{"compound": "wurtzite AlN with La on 8.33% of the cation sites", "system": "(0001) film at +2% biaxial strain, one quasi-random Al44La4N48 cell, single domain", "method": "LDA", "remark": "the same calculation in r2SCAN+rVV10 missed its lab check", "piezoelectric constant d33,f of a clamped film (along its normal) [pm/V]": 7.67}
{"compound": "Pca2₁ ZrO2 with 12.5% Ga on cation sites and 6.25% F on anion sites", "system": "zero stress, single Zr28Ga4O60F4 SQS, single domain, axis 1 ∥ long axis, axis 3 ∥ P (fluorite reference)", "method": "HSE06", "remark": "not checked against measurements; functionals disagree widely", "piezoelectric constant d33,f of a clamped film (along c) [pm/V]": 0.32}
{"compound": "polar orthorhombic (Pca21) HfO2 with Gd on 6.25% of the cation sites and compensating vacancies on 1.56% of the O sites", "system": "(001) film at +1% biaxial strain, one quasi-random Hf30Gd2O63 cell, single domain, axis 1 the long one and 3 along the polarization as counted from fluorite", "method": "r2SCAN", "remark": "not checked against measurements", "piezoelectric constant d33,f of a clamped film (along its normal) [pm/V]": -4.39}
{"compound": "wurtzite AlN alloyed with Zn and Zr at 16.7% and 16.7% of the cation sites, respectively", "system": "(0001) monodomain film, in-plane biaxial strain -2%, a single quasi-random Al32Zn8Zr8N48 configuration", "method": "r2SCAN+rVV10", "remark": "this method missed its lab check", "piezoelectric constant d33,f of a clamped film (along its normal) [pm/V]": 5.04}
{"compound": "polar orthorhombic (Pca21) HfO2 with Si on 6.25% of the cation sites", "system": "(111) film at +2% biaxial strain, one quasi-random Hf30Si2O64 cell, single domain, axis 1 the long one and 3 along the polarization as counted from fluorite", "method": "r2SCAN+rVV10", "remark": "not checked against measurements; the polar phase is strongly distorted", "piezoelectric constant d33,f of a clamped film (along its normal) [pm/V]": -0.27}
{"compound": "polar orthorhombic (Pca21) Hf0.5Zr0.5O2 with La on 12.5% of the cation sites and compensating vacancies on 3.12% of the O sites", "system": "(111) thin film under +2% epitaxial strain, equal biaxial, one Hf14Zr14La4O62 SQS supercell, single-domain, Cartesian 1 along the longest lattice vector of the polar cell, 3 along +P with fluorite as the zero of polarization", "method": "PBEsol", "remark": "not checked against measurements; the polar phase is strongly distorted", "piezoelectric constant d33,f of a clamped film (along its normal) [pm/V]": 0.28}
{"compound": "wurtzite AlN alloyed with Mg and Hf at 16.7% and 16.7% of the cation sites, respectively", "system": "(0001) monodomain film, in-plane biaxial strain -2%, a single quasi-random Al32Mg8Hf8N48 configuration", "method": "LDA", "remark": "the same calculation in r2SCAN+rVV10 missed its lab check", "piezoelectric constant d33,f of a clamped film (along its normal) [pm/V]": 7.13}
{"compound": "wurtzite AlN doped with 33.3% Lu on the cation sites", "system": "(0001) monodomain film, in-plane biaxial strain 0%, a single quasi-random Al32Lu16N48 configuration", "method": "r2SCAN", "remark": "the same calculation in r2SCAN+rVV10 missed its lab check", "piezoelectric constant d33,f of a clamped film (along its normal) [pm/V]": 9.12}
{"compound": "wurtzite ZnO with Ca on 25% of the cation sites", "system": "(0001) film at -3% biaxial strain, one quasi-random Zn36Ca12O48 cell, single domain", "method": "r2SCAN", "remark": "the same calculation in r2SCAN+rVV10 missed its lab check", "piezoelectric constant d33,f of a clamped film (along its normal) [pm/V]": 6.22}
{"compound": "polar orthorhombic (Pca21) ZrO2 with Sr on 6.25% of the cation sites and compensating vacancies on 3.12% of the O sites", "system": "(001) thin film under +2% epitaxial strain, equal biaxial, one Zr30Sr2O62 SQS supercell, single-domain, Cartesian 1 along the longest lattice vector of the polar cell, 3 along +P with fluorite as the zero of polarization", "method": "r2SCAN+rVV10", "remark": "not checked against measurements", "piezoelectric constant d33,f of a clamped film (along its normal) [pm/V]": -6.81}
{"compound": "polar orthorhombic (Pca21) ZrO2 with Mg on 3.12% of the cation sites and compensating vacancies on 1.56% of the O sites", "system": "(111) film at -1% biaxial strain, one quasi-random Zr31MgO63 cell, single domain, axis 1 the long one and 3 along the polarization as counted from fluorite", "method": "r2SCAN+rVV10", "remark": "not checked against measurements", "piezoelectric constant d33,f of a clamped film (along its normal) [pm/V]": -2.80}
{"compound": "w-AlN", "system": "(0001)-oriented film, ε = +2% (biaxial), monodomain", "method": "LDA", "remark": "not checked against measurements", "piezoelectric constant d33,f of a clamped film (along its normal) [pm/V]": 6.71}
{"compound": "wurtzite GaN alloyed with Zn and Ti at 8.33% and 8.33% of the cation sites, respectively", "system": "(0001) monodomain film, in-plane biaxial strain -2%, a single quasi-random Ga40Zn4Ti4N48 configuration", "method": "r2SCAN", "remark": "the same calculation in r2SCAN+rVV10 missed its lab check", "piezoelectric constant d33,f of a clamped film (along its normal) [pm/V]": 1.33}
{"compound": "polar orthorhombic (Pca21) Hf0.5Zr0.5O2 with Ga on 6.25% of the cation sites and compensating vacancies on 1.56% of the O sites", "system": "(111) thin film under +1% epitaxial strain, equal biaxial, one Hf15Zr15Ga2O63 SQS supercell, single-domain, Cartesian 1 along the longest lattice vector of the polar cell, 3 along +P with fluorite as the zero of polarization", "method": "LDA", "remark": "not checked against measurements", "piezoelectric constant d33,f of a clamped film (along its normal) [pm/V]": -0.99}
{"compound": "HfO2, polar orthorhombic Pca21 structure, O sublattice 3.12% vacant with no charge compensation", "system": "monodomain (111) film under 0% biaxial epitaxial strain, Hf32O62 cell, long axis along 1, polarization (relative to fluorite) along 3", "method": "r2SCAN", "remark": "not checked against measurements", "piezoelectric constant d33,f of a clamped film (along its normal) [pm/V]": -1.77}
{"compound": "polar orthorhombic (Pca21) Hf0.25Zr0.75O2 with Gd on 12.5% of the cation sites and compensating vacancies on 3.12% of the O sites", "system": "zero stress, single Zr21Hf7Gd4O62 SQS, single domain, axis 1 ∥ long axis, axis 3 ∥ P (fluorite reference)", "method": "PBEsol", "remark": "not checked against measurements; the polar phase is strongly distorted; a more distorted form of the stress-free polar phase is lower; linear only in small strains; functionals disagree widely", "piezoelectric constant d33,f of a clamped film (along c) [pm/V]": -2.43}
{"compound": "HfO2, polar orthorhombic phase (Pca21)", "system": "coherently strained (101) film, +3% biaxial, single ferroelectric domain, 1-axis long, 3-axis parallel to the fluorite-referenced polarization", "method": "PBEsol", "remark": "not checked against measurements; functionals disagree widely", "piezoelectric constant d33,f of a clamped film (along its normal) [pm/V]": -2.34}
{"compound": "polar orthorhombic (Pca21) ZrO2", "system": "(101) film at 0% biaxial strain, single domain, axis 1 the long one and 3 along the polarization as counted from fluorite", "method": "r2SCAN", "remark": "not checked against measurements", "piezoelectric constant d33,f of a clamped film (along its normal) [pm/V]": -4.54}
{"compound": "wurtzite AlN doped with 16.7% Sc on the cation sites", "system": "(0001) monodomain film, in-plane biaxial strain 0%, a single quasi-random Al40Sc8N48 configuration", "method": "r2SCAN+rVV10", "remark": "not checked against measurements", "piezoelectric constant d33,f of a clamped film (along its normal) [pm/V]": 6.97}
{"compound": "wurtzite AlN alloyed with Mg and Si at 8.33% and 8.33% of the cation sites, respectively", "system": "(0001) monodomain film, in-plane biaxial strain +2%, a single quasi-random Al40Mg4Si4N48 configuration", "method": "r2SCAN+rVV10", "remark": "this method missed its lab check", "piezoelectric constant d33,f of a clamped film (along its normal) [pm/V]": 6.26}
{"compound": "polar orthorhombic (Pca21) Hf0.5Zr0.5O2 with Lu on 6.25% of the cation sites and compensating vacancies on 1.56% of the O sites", "system": "(001) thin film under 0% epitaxial strain, equal biaxial, one Hf15Zr15Lu2O63 SQS supercell, single-domain, Cartesian 1 along the longest lattice vector of the polar cell, 3 along +P with fluorite as the zero of polarization", "method": "r2SCAN", "remark": "not checked against measurements", "piezoelectric constant d33,f of a clamped film (along its normal) [pm/V]": -3.07}
{"compound": "wurtzite-structure AlN with 6.25% cation-site occupancy by hafnium and 2.08% charge-compensating metal-site vacancies", "system": "(0001) monodomain film, in-plane biaxial strain +2%, a single quasi-random Al44Hf3N48 configuration", "method": "PBEsol", "remark": "the same calculation in r2SCAN+rVV10 missed its lab check", "piezoelectric constant d33,f of a clamped film (along its normal) [pm/V]": 10.05}
{"compound": "polar orthorhombic ZrO2 (space group 29) with a cation-site Ti fraction of 6.25%", "system": "(111) thin film under 0% epitaxial strain, equal biaxial, one Zr30Ti2O64 SQS supercell, single-domain, Cartesian 1 along the longest lattice vector of the polar cell, 3 along +P with fluorite as the zero of polarization", "method": "PBEsol", "remark": "not checked against measurements", "piezoelectric constant d33,f of a clamped film (along its normal) [pm/V]": -1.85}
{"compound": "polar orthorhombic (Pca21) ZrO2 with Ca on 3.12% of the cation sites and compensating vacancies on 1.56% of the O sites", "system": "(111) thin film under +2% epitaxial strain, equal biaxial, one Zr31CaO63 SQS supercell, single-domain, Cartesian 1 along the longest lattice vector of the polar cell, 3 along +P with fluorite as the zero of polarization", "method": "r2SCAN+rVV10", "remark": "not checked against measurements", "piezoelectric constant d33,f of a clamped film (along its normal) [pm/V]": 1.02}
{"compound": "wurtzite BeO doped with 41.7% Mg on the cation sites", "system": "stress-free, Be28Mg20O48 SQS supercell, one configuration, monodomain", "method": "LDA", "remark": "not checked against measurements", "piezoelectric constant d33,f of a clamped film (along c) [pm/V]": 9.37}
{"compound": "polar orthorhombic Hf0.5Zr0.5O2 (space group 29) with a cation-site Ce fraction of 6.25%", "system": "(001) thin film under -1% epitaxial strain, equal biaxial, one Hf15Zr15Ce2O64 SQS supercell, single-domain, Cartesian 1 along the longest lattice vector of the polar cell, 3 along +P with fluorite as the zero of polarization", "method": "r2SCAN", "remark": "not checked against measurements", "piezoelectric constant d33,f of a clamped film (along its normal) [pm/V]": -2.79}
{"compound": "wurtzite AlN doped with 8.33% B on the cation sites", "system": "(0001) monodomain film, in-plane biaxial strain +3%, a single quasi-random Al44B4N48 configuration", "method": "r2SCAN", "remark": "the same calculation in r2SCAN+rVV10 missed its lab check", "piezoelectric constant d33,f of a clamped film (along its normal) [pm/V]": 6.78}
{"compound": "wurtzite GaN doped with 16.7% Y on the cation sites", "system": "(0001) monodomain film, in-plane biaxial strain +3%, a single quasi-random Ga40Y8N48 configuration", "method": "r2SCAN", "remark": "the same calculation in r2SCAN+rVV10 missed its lab check", "piezoelectric constant d33,f of a clamped film (along its normal) [pm/V]": 7.32}
{"compound": "Hf0.5Zr0.5O2, polar orthorhombic phase (Pca21)", "system": "(001) thin film under +3% epitaxial strain, equal biaxial, one Hf16Zr16O64 SQS supercell, single-domain, Cartesian 1 along the longest lattice vector of the polar cell, 3 along +P with fluorite as the zero of polarization", "method": "r2SCAN", "remark": "not checked against measurements", "piezoelectric constant d33,f of a clamped film (along its normal) [pm/V]": -8.03}
{"compound": "wurtzite ZnO doped with 25% Cd on the cation sites", "system": "(0001) monodomain film, in-plane biaxial strain -2%, a single quasi-random Zn36Cd12O48 configuration", "method": "r2SCAN", "remark": "the same calculation in r2SCAN+rVV10 missed its lab check", "piezoelectric constant d33,f of a clamped film (along its normal) [pm/V]": 5.07}
{"compound": "wurtzite GaN with Lu on 16.7% of the cation sites", "system": "(0001) film at +2% biaxial strain, one quasi-random Ga40Lu8N48 cell, single domain", "method": "LDA", "remark": "the same calculation in r2SCAN+rVV10 missed its lab check", "piezoelectric constant d33,f of a clamped film (along its normal) [pm/V]": 6.76}
{"compound": "polar orthorhombic (Pca21) ZrO2 with Ba on 6.25% of the cation sites and compensating vacancies on 3.12% of the O sites", "system": "(111) thin film under +2% epitaxial strain, equal biaxial, one Zr30Ba2O62 SQS supercell, single-domain, Cartesian 1 along the longest lattice vector of the polar cell, 3 along +P with fluorite as the zero of polarization", "method": "r2SCAN+rVV10", "remark": "not checked against measurements; the polar phase is strongly distorted", "piezoelectric constant d33,f of a clamped film (along its normal) [pm/V]": 4.06}